At the RPBE ΔSCF on r²SCAN+rVV10 geometries level, a Sr atom (bonded to 10 C) of gaseous bis(cyclopentadienyl)strontium (SrCp2) (single molecule in vacuum) (remark: its lab check passed, but lacked some of these elements; its calibration, in a metal, may not carry over) shows a Sr 3d5/2 BE (vs. E$_{vac}$, one-point calibration to experiment) of 139.68 eV.